First-principles data

With GFN1-xTB (tight binding), we obtain for As substituting for Si in GeSiC (I-4m2) (1 in 10) a density of states within about 0.4 eV of the Fermi energy of 0.125 states/eV per atom.

With DFT (PBEsol), we obtain for a neutral Va_Ni center in NiCoMo₂ (I4/mmm) (periodic cell with 32 atoms) a density of states within about 0.4 eV of the Fermi energy of 0.924 states/eV per atom, a spin polarization ratio near the Fermi energy of 2.08 %, a total spin moment per cell of 2.22 Bohr magnetons and a largest on-site spin moment of 0.501 Bohr magnetons.

Calculations on TlWO₄ (Cmmm) with DFT (PBEsol) yield a density of states within about 0.4 eV of the Fermi energy of 0.297 states/eV per atom.

With BEEF-vdW, we obtain for a neutral Va_Zn center (13-fold site) in Zn₄PdHf (P4/mmm) (periodic cell with 24 atoms) a density of states within about 0.4 eV of the Fermi energy of 0.510 states/eV per atom.

With DFT (PBEsol), we obtain for a neutral Cᵢ center in Al₃AuSc₂ (R3̄m) (periodic cell with 24 atoms) a density of states within about 0.4 eV of the Fermi energy of 0.594 states/eV per atom.

Calculations on a Cr_W center in D019 Ir₃W (1/6 substitution) with r2SCAN meta-GGA yield a density of states within about 0.4 eV of the Fermi energy of 0.609 states/eV per atom, a total spin moment per cell of 0.001 Bohr magnetons and a largest on-site spin moment of 0.002 Bohr magnetons.

Calculations on SrIrSi (P4/nmm) with HISS yield a density of states within about 0.4 eV of the Fermi energy of 0.397 states/eV per atom.

Calculations on a neutral Pd_Ge center in Sn₃PdLa₃Ge₂ (P31m) (periodic cell with 27 atoms) with DFT (PBEsol) yield a density of states within about 0.4 eV of the Fermi energy of 0.580 states/eV per atom.

Calculations on a Mg_In center (12-fold site) in In₅FeLa (P4/mmm) (1/20 substitution) with HSE06 hybrid DFT (remark: not the ground state; doubtful: the cells may be in different spin or electronic states, so their differences needn't come from the stated change) yield a density of states within about 0.4 eV of the Fermi energy of 0.401 states/eV per atom, a spin polarization ratio near the Fermi energy of -3.60 %, a total spin moment per cell of 10.33 Bohr magnetons and a largest on-site spin moment of 2.973 Bohr magnetons.

Calculations on a neutral Ta_Ti center in Nb₂TaTiC₃ (R3m) (periodic cell with 28 atoms) with r²SCAN+D3(BJ) yield a density of states within about 0.4 eV of the Fermi energy of 0.421 states/eV per atom.

With rev-vdW-DF2, we obtain for a Bi_Mo center in Al₅Mo (R3̄c) (1/8 substitution) a density of states within about 0.4 eV of the Fermi energy of 0.359 states/eV per atom.

Calculations on a Ge_In center in SnIn₂Zr₅ (I4/mcm) (1/8 substitution) with DFT (PBEsol) yield a density of states within about 0.4 eV of the Fermi energy of 1.079 states/eV per atom.